{"formula": "KMnPuBr6", "sg": "P-31c", "xc": "r2SCAN+U", "mean Bader effective charge Q_B of K [e]": 0.87, "mean Bader effective charge Q_B of Mn [e]": 1.37, "mean Bader effective charge Q_B of Pu [e]": 1.96, "mean Bader effective charge Q_B of Br [e]": -0.70}
{"formula": "Ca3PdAg8", "sg": "R3m", "xc": "DFT (r2SCAN)", "mean Bader effective charge Q_B of Ca [e]": 1.38, "mean Bader effective charge Q_B of Pd [e]": -0.60, "mean Bader effective charge Q_B of Ag [e]": -0.44}
{"formula": "AgAl5Po8", "sg": "C2", "xc": "r2SCAN+rVV10", "mean Bader effective charge Q_B of Ag [e]": 0.02, "mean Bader effective charge Q_B of Al [e]": 1.72, "mean Bader effective charge Q_B of Po [e]": -1.08}
{"formula": "Zr2Co3CuAl2", "sg": "P3m1", "xc": "DFT (r2SCAN)", "mean Bader effective charge Q_B of Zr [e]": 1.53, "mean Bader effective charge Q_B of Co [e]": -1.46, "mean Bader effective charge Q_B of Cu [e]": -1.31, "mean Bader effective charge Q_B of Al [e]": 1.32}
{"formula": "Pd6Pt2Cu", "sg": "C2/m", "xc": "DFT (r2SCAN)", "mean Bader effective charge Q_B of Pd [e]": 0.00, "mean Bader effective charge Q_B of Pt [e]": -0.14, "mean Bader effective charge Q_B of Cu [e]": 0.30}
{"formula": "La2ThTaO6Cl3", "sg": "Pm", "xc": "DFT (r2SCAN)", "mean Bader effective charge Q_B of La [e]": 2.20, "mean Bader effective charge Q_B of Th [e]": 2.78, "mean Bader effective charge Q_B of Ta [e]": 2.94, "mean Bader effective charge Q_B of O [e]": -1.31, "mean Bader effective charge Q_B of Cl [e]": -0.75}
{"formula": "Rh5ZnB2", "sg": "Immm", "xc": "DFT (r2SCAN)", "mean Bader effective charge Q_B of Rh [e]": -0.17, "mean Bader effective charge Q_B of Zn [e]": 0.42, "mean Bader effective charge Q_B of B [e]": 0.23}
{"formula": "CuAu6Ge", "sg": "I4/mmm", "xc": "DFT (r2SCAN)", "mean Bader effective charge Q_B of Cu [e]": 0.39, "mean Bader effective charge Q_B of Au [e]": -0.14, "mean Bader effective charge Q_B of Ge [e]": 0.48}